Computed values

crystal	theory	remark	nearest Mo neighbor distance at the minimum-energy binding site [Å]	height above the topmost atom of the clean surface at the most stable adsorption site [Å]	Bader charge in the most favourable adsorption site [e]	absolute value of the Hirshfeld-projected spin moment on the adatom, most stable site [Bohr magnetons]
lone Co adatom on the Mo-alloyed Cu(111) surface, with Mo in 25% of top-layer sites	GGA-PBEsol	functionals disagree on its spin; the added element's arrangement is assumed	2.10	1.61	-0.02	0.97
lone Co adatom on the Ta-alloyed Mo(110) surface, with Ta in 25% of top-layer sites	r²SCAN+rVV10	functionals disagree on its spin; the added element's arrangement is assumed	2.42	1.73	-0.28	2.01